Computed values

1. Mo3Si/Si(110), with B segregation: r2SCAN with HSE06 band edges (remark: this method failed its lab check) n-SBH 0.53 eV, p-SBH 0.59 eV